Calculated properties

Crystal, Case, Functional, Remark, D_0 [eV]
reaction CHCl₂Br(g) → CHClBr(g) + Cl(g), -, r2SCAN-D4//ωB97X-D3(BJ), not checked against measurements, 3.00
reaction IrHF(g) → IrF(g) + H(g), -, ωB97M-V//ωB97X-D3(BJ), "not checked against measurements; includes a large, rough spin-orbit shift; a ground state's spin is unsure", 2.85
gas-phase dissociation PEt2 → PEt + C2H5, -, PBE0-D3(BJ)//ωB97X-D3(BJ), not checked against measurements, 2.74
the gas-phase dissociation RuO2I → RuO2 + I, -, r2SCAN-D4//ωB97X-D3(BJ), not checked against measurements, 2.84
gas-phase dissociation InCl3(OMe2) → InCl3 + Me2O, -, r2SCAN-D4//ωB97X-D3(BJ), not checked against measurements, 1.03
WO₂(NH₂)(g) dissociating to WO₂(g) and NH₂(g), -, B2GP-PLYP-D3(BJ)//ωB97X-D3(BJ), not checked against measurements, 4.66
reaction IrClBr₂(g) → IrBr₂(g) + Cl(g), -, r2SCAN-D4//ωB97X-D3(BJ), not checked against measurements, 2.80
gas-phase dissociation W(CO)5(CNMe) → W(CO)4(CNMe) + CO, CNMe: methyl isocyanide, B2GP-PLYP-D3(BJ)//ωB97X-D3(BJ), not checked against measurements, 2.04
the gas-phase dissociation SnFBr2 → SnFBr + Br, -, PBE0-D3(BJ)//ωB97X-D3(BJ), not checked against measurements, 1.40
reaction SiHF₃(g) → SiHF₂(g) + F(g), -, PBE0-D3(BJ)//ωB97X-D3(BJ), not checked against measurements, 6.72
gas-phase dissociation BH2Me → BH2 + CH3, -, ωB97M-V//ωB97X-D3(BJ), not checked against measurements, 4.57
gas-phase dissociation SiF3(NHMe) → SiF2(NHMe) + F, -, CCSD(T)//ωB97X-D3(BJ), not checked against measurements, 7.08